DFT (r2SCAN) gives CaMgY2O8 (space group Cm, no. 8) a mean distance from Ca to its 7 nearest neighbours of 2.427 Å and a mean distance from Mg to its 7 nearest neighbours of 2.293 Å.